DFT results

Crystal; Symmetry; Functional; E_form of a 5 nm particle from MLFF-relaxed slabs not re-relaxed in DFT [eV atom⁻¹]
YGeSbO6; P312; HSE06, with faces that a learned potential relaxed and DFT didn't; -2.084
AuZrTe5; Cmcm; r2SCAN+rVV10, with faces that a learned potential relaxed and DFT didn't; -0.392
RbInBr2F2; P4/mmm; r2SCAN, with faces that a learned potential relaxed and DFT didn't; -2.090
SrZnSb2; I4/mmm; r2SCAN+rVV10, with faces that a learned potential relaxed and DFT didn't; -0.546